Computed values

Within DFT-r2SCAN, PtNaAsS₂ [Pca2₁] is found to have an electron DOS mass of 1.19 m_0, a hole density-of-states effective mass of 4.96 m_0, an averaged hole mass from the r2SCAN meta-GGA of 3.29 m_0, a minimum energy separation to the next conduction band for states near the CBM of 0.28 eV, an effective electron mass m_n* in the direction of lowest mass of 0.34 m_0 and a m*_e along the heaviest axis of 0.90 m_0.
Within DFT-r2SCAN, BeSiN₂ [Pca2₁] is found to have an electron DOS mass of 1.00 m_0, a hole density-of-states effective mass of 1.79 m_0, a minimum energy separation to the next conduction band for states near the CBM of 0.19 eV, an effective electron mass m_n* in the direction of lowest mass of 0.44 m_0, a m*_e along the heaviest axis of 0.90 m_0 and a splitting between the spin-up and spin-down conduction band minima of 0.00 eV.
GaO₂H₂F [P1̄] was studied in DFT-r2SCAN, where its electron DOS mass equals 0.42 m_0, its hole density-of-states effective mass equals 5.37 m_0, its minimum energy separation to the next conduction band for states near the CBM equals 2.39 eV, its effective electron mass m_n* in the direction of lowest mass equals 0.41 m_0, its m*_e along the heaviest axis equals 0.44 m_0 and its splitting between the spin-up and spin-down conduction band minima equals 0.00 eV.
Within a calculation of effective masses (r2SCAN on HSE06's structure, without spin-orbit coupling), Zn₂LiBS₄ [Pna2₁] is found to have an electron DOS mass of 0.31 m_0, a hole density-of-states effective mass of 1.06 m_0, a mean hole effective mass m_h* of 0.84 m_0, a minimum energy separation to the next conduction band for states near the CBM of 0.14 eV, an effective electron mass m_n* in the direction of lowest mass of 0.20 m_0 and a m*_e along the heaviest axis of 0.47 m_0.
Within DFT-r2SCAN, GaCl₂F [P6₃/m] is found to have an electron DOS mass of 0.73 m_0, a hole density-of-states effective mass of 20.94 m_0, a minimum energy separation to the next conduction band for states near the CBM of 0.48 eV, an effective electron mass m_n* in the direction of lowest mass of 0.59 m_0, a m*_e along the heaviest axis of 0.85 m_0 and a splitting between the spin-up and spin-down conduction band minima of 0.00 eV.
the strontium oxide SrO [P6₃/mmc] was studied in a calculation of effective masses (r2SCAN on HSE06's structure, without spin-orbit coupling), where its electron DOS mass equals 1.41 m_0, its hole density-of-states effective mass equals 1.52 m_0, its mean hole effective mass m_h* equals 1.38 m_0, its minimum energy separation to the next conduction band for states near the CBM equals 0.23 eV, its effective electron mass m_n* in the direction of lowest mass equals 0.56 m_0 and its m*_e along the heaviest axis equals 0.67 m_0. Experimentally, SrO (Fm-3m) has an electron mass of 0.77 m_e (polaron, Hall mobility).
Within r2SCAN+rVV10, TlGa₂B₃O₉ [Cc] is found to have an electron DOS mass of 0.59 m_0, a hole density-of-states effective mass of 6.97 m_0, a minimum energy separation to the next conduction band for states near the CBM of 1.46 eV, an effective electron mass m_n* in the direction of lowest mass of 0.48 m_0, a m*_e along the heaviest axis of 0.95 m_0 and a splitting between the spin-up and spin-down conduction band minima of 0.00 eV.
ScSbO4 [Pnc2] was studied in r2SCAN+rVV10, where its electron DOS mass equals 0.55 m_0, its hole density-of-states effective mass equals 6.98 m_0, its minimum energy separation to the next conduction band for states near the CBM equals 2.08 eV, its effective electron mass m_n* in the direction of lowest mass equals 0.44 m_0, its m*_e along the heaviest axis equals 0.86 m_0 and its splitting between the spin-up and spin-down conduction band minima equals 0.00 eV.
Within DFT-r2SCAN, the zinc beryllium oxide ZnBeO₂ [I4̄2d] is found to have an electron DOS mass of 0.38 m_0, a hole density-of-states effective mass of 2.18 m_0, a minimum energy separation to the next conduction band for states near the CBM of 2.90 eV, an effective electron mass m_n* in the direction of lowest mass of 0.38 m_0, a m*_e along the heaviest axis of 0.41 m_0 and a splitting between the spin-up and spin-down conduction band minima of 0.00 eV.
Within DFT-r2SCAN, the gallium chloride GaCl₃ [P2₁/c] is found to have an electron DOS mass of 0.66 m_0, a hole density-of-states effective mass of 13.21 m_0, a minimum energy separation to the next conduction band for states near the CBM of 0.44 eV, an effective electron mass m_n* in the direction of lowest mass of 0.67 m_0, a m*_e along the heaviest axis of 0.72 m_0 and a splitting between the spin-up and spin-down conduction band minima of 0.00 eV.
Within r2SCAN+rVV10, K2Bi2Ti3O10 [Aea2] is found to have an electron DOS mass of 2.92 m_0, a hole density-of-states effective mass of 10.89 m_0, a minimum energy separation to the next conduction band for states near the CBM of 0.00 eV, an effective electron mass m_n* in the direction of lowest mass of 0.87 m_0, a splitting between the spin-up and spin-down conduction band minima of 0.00 eV and an energy separation to the next conduction band at the CBM of 0.00 eV.
Within DFT-r2SCAN, the dysprosium lutetium copper oxide DyLuCu₂O₄ [P3̄m1] is found to have an electron DOS mass of 0.74 m_0, a hole density-of-states effective mass of 14.56 m_0, an averaged hole mass from the r2SCAN meta-GGA of 3.57 m_0, a minimum energy separation to the next conduction band for states near the CBM of 1.03 eV, an effective electron mass m_n* in the direction of lowest mass of 0.51 m_0 and a m*_e along the heaviest axis of 0.92 m_0.